First-principles data

Formula & Functional & Remark & Result \\
\hline
interstitial hydrogen in amorphous indium tungsten oxide (In:W = 14:1) & HSE & a learned potential made the glass; not checked against measurements; the RPA puts such levels lower in energy; single trapped electrons weren't searched, and may be lower in hybrids; some of its traps are shallow in r2SCAN, and may ionise in a larger cell & standard deviation of the (+1/-1) charge transition level over sites 0.17 eV; standard deviation among sites of the charge-state transition level (+1/-1), after any energetically downhill hop in either charge state 0.15 eV \\
H-occupied O vacancy in amorphous In-W oxide with In:W = 5:1 & HISS & a learned potential made the glass; not checked against measurements; single trapped electrons weren't searched, and may be lower in hybrids; some of its traps are shallow in r2SCAN, and may ionise in a larger cell & standard deviation of the (+1/-1) charge transition level over sites 0.19 eV; standard deviation among sites of the charge-state transition level (+1/-1), after any energetically downhill hop in either charge state 0.23 eV \\
an O vacancy in amorphous In-Sc oxide (In:Sc = 5:1) & HSE06 (relaxed in HSE06) & a learned potential made the glass; not checked against measurements; the RPA puts such levels lower in energy; leaves out sites that trap nothing; at some sites another trap is over 1 eV lower & standard deviation of the (+2/0) charge transition level over sites 0.50 eV; standard deviation among sites of the charge-state transition level (+2/0), after any energetically downhill hop in either charge state 0.34 eV; standard deviation over sites of the +2/0 transition level, both charges at one site 0.30 eV \\
O vacancy in amorphous In–La–O with a cation ratio In:La of 5:1 & HSE & a learned potential made the glass; not checked against measurements; the RPA puts such levels lower in energy; some of its traps are shallow in r2SCAN, and may ionise in a larger cell; at some sites another trap is over 1 eV lower & standard deviation of the (+2/0) charge transition level over sites 0.46 eV; standard deviation among sites of the charge-state transition level (+2/0), after any energetically downhill hop in either charge state 0.47 eV; standard deviation over sites of the +2/0 transition level, both charges at one site 0.49 eV \\
single hydrogen atom at an oxygen vacancy site in amorphous In-Hf-Zn oxide, cation ratio In:Hf:Zn = 3:1:2 & HSE06 (relaxed in HSE06) & a learned potential made the glass; not checked against measurements; the RPA puts such levels lower in energy; some of its traps are shallow in r2SCAN, and may ionise in a larger cell; at some sites another trap is over 1 eV lower & standard deviation of the (+1/-1) charge transition level over sites 0.36 eV; standard deviation among sites of the charge-state transition level (+1/-1), after any energetically downhill hop in either charge state 0.31 eV \\
Cl occupying the oxygen site in amorphous 1:4:1 In-Ga-Zn oxide & HISS & a learned potential made the glass; not checked against measurements; some of its traps are shallow in r2SCAN, and may ionise in a larger cell & standard deviation of the (+1/-1) charge transition level over sites 0.28 eV \\
an O vacancy in amorphous In-Ga-Sn oxide (In:Ga:Sn = 4:1:1) & r²SCAN & a learned potential made the glass; not checked against measurements; the RPA puts such levels lower in energy; leaves out sites that trap nothing; some of its traps are shallow in r2SCAN, and may ionise in a larger cell & standard deviation of the (+2/0) charge transition level over sites 0.48 eV; standard deviation among sites of the charge-state transition level (+2/0), after any energetically downhill hop in either charge state 0.44 eV; standard deviation over sites of the +2/0 transition level, both charges at one site 0.30 eV \\